Sr₂NiCuSb₂ (space group P6̄m2, #187), (0001) in-plane biaxial strain of -1.2% by HSE -> lowest optical phonon at the zone centre (negative if imaginary) 61.97 cm⁻¹
MgAuZn₂ (space group I4/mmm, #139) by HSE -> lowest optical phonon at the zone centre (negative if imaginary) 104.2 cm⁻¹
ordered Cd₀.₅Mg₀.₅Se₀.₂₅Te₀.₇₅ (space group R3m, #160) by r²SCAN -> lowest optical phonon at the zone centre (negative if imaginary) 27.39 cm⁻¹, mean lattice thermal conductivity at 300 K 5.280 W/(m K), lattice thermal conductivity across the c axis at 300 K 5.891 W/(m K), mean lattice thermal conductivity at 300 K with a single isotope of each element 5.422 W/(m K)
MgLuZn (space group P-62m) by r²SCAN -> lowest optical phonon at the zone centre (negative if imaginary) 73.84 cm⁻¹
TiWVC3 (space group P3m1), +1% biaxial strain in the (10-10) plane by r²SCAN -> lowest optical phonon at the zone centre (negative if imaginary) 95.34 cm⁻¹
Y2GeS (space group R-3m) by GGA-PBEsol -> lowest optical phonon at the zone centre (negative if imaginary) 135.1 cm⁻¹
BaSrAgBi (space group F-43m), at 4 GPa by PET-OMat-S (machine-learned potential) -> lowest optical phonon at the zone centre (negative if imaginary) 63.98 cm⁻¹
Al₃PAs₂ (space group Imm2, #44) by r²SCAN -> lowest optical phonon at the zone centre (negative if imaginary) 104.2 cm⁻¹, mean lattice thermal conductivity at 300 K 56.00 W/(m K), mean lattice thermal conductivity at 300 K with a single isotope of each element 56.00 W/(m K)